First-principles data

The reaction HfCp2Cl2 → C10H9Cl2Hf* + H* (by C-H scission; HfCp2Cl2 = dichlorobis(cyclopentadienyl)hafnium) on clean Ru(0001) (in-plane cell area 1.01 nm², pressure of the gas 10 Pa) was studied in transition-state theory on optB88-vdW//r2SCAN+rVV10 (remark: r2SCAN+rVV10 missed its lab check on sticking probabilities; a higher saddle may lie on the way; a lower path may exist; other bonds change too; with estimated vibrations), where its base-10 logarithm of the unimolecular rate constant from the adsorbed state in s⁻¹ at 250 °C equals 12.0, its log10(k_−1/s⁻¹) for the reverse step at 250 °C equals 7.9 and its log10 of the reactive sticking probability at 250 °C equals 0.0. Within transition-state theory on HSE06-D3(BJ)//r2SCAN+rVV10, the reaction PhCOOH → C7H5O2* + H* (by O-H scission, opening one of the surface's Si-O bonds; PhCOOH = benzoic acid) on methylated a-SiO2 representing SiOCH, with surface densities of 2.8 nm⁻² for Si-CH3 and 1.4 nm⁻² for OH (in-plane cell area 1.45 nm², pressure of the gas 10 Pa) (remark: r2SCAN+rVV10 missed its lab check on sticking probabilities; one patch of a glass that a learned potential made; the slab may have a lower form; with estimated vibrations) is found to have a base-10 logarithm of the unimolecular rate constant from the adsorbed state in s⁻¹ at 250 °C of -4.5. Within transition-state theory on optB88-vdW//r2SCAN+rVV10, the reaction [C5H7O2]* + WCl5 → Cl* + [C5H7O2]WCl4 at a full inhibitor layer of acetylacetone (enol) (bound by Hacac + OH* → C5H7O2* + H2O; 3.6 per nm²) on amorphous Al2O3 with 7.2 OH/nm² (in-plane cell area 1.11 nm², pressure of the gas 10 Pa) (remark: not checked against measurements; from a constrained structure, not a true saddle; one patch of a glass that a learned potential made; the slab has a lower form; the true top may be higher; with estimated vibrations) is found to have a base-10 logarithm of the unimolecular rate constant from the adsorbed state in s⁻¹ at 400 °C of -11.1. Within transition-state theory on rev-vdW-DF2//r2SCAN+rVV10, the reaction Ru(dmpd)2 → C14H21Ru* + H* (by C-H scission; Ru(dmpd)2 = bis(2,4-dimethylpentadienyl)ruthenium) on amorphous WO3 slab with a surface OH density of 4.1 per nm², modeling the native oxide on tungsten (in-plane cell area 1.46 nm², pressure of the gas 10 Pa) (remark: this method missed its lab check on sticking probabilities; a higher saddle may lie on the way; an unconfirmed saddle; an upper limit; one patch of a glass that a learned potential made; with estimated vibrations) is found to have a base-10 logarithm of the unimolecular rate constant from the adsorbed state in s⁻¹ at 250 °C of -4.3.